- La₂Au₄ZnCd₃ (space group C222): OFR2 (remark: doubtful: it includes the strain energy of another functional's geometry) ΔE_mix vs. I4/mmm LaAu₂Zn₂ and I4/mmm LaAu₂Cd₂ 7.768 meV per atom
- InGa₂AlSb₄ (space group P-42m), +1% (001) biaxial strain: CAM-B3LYP theoretical band gap 2.69 eV
- K₂NaNbO₄ (space group I-4): PBEsol electron band mass 0.64 mₑ
- Ba3Cu2AgO6 (space group C2/m): MACE-MPA-0 (machine-learned potential) bulk modulus B 87 GPa